formula  symmetry  functional  formation energy referenced to the P4/nmm phases of BaMgBi2 and CaMgBi2 [meV per atom]
BaCaMg2Bi4  Imma  optPBE-vdW  15.03
BaCa3Mg4Bi8  I4mm  optPBE-vdW  8.967